Calculated properties

VAsH (Cmmm) by DFT-r2SCAN (remark: not the ground state; doubtful: it includes the strain energy of another functional's geometry) → ΔH_f -0.2 eV/atom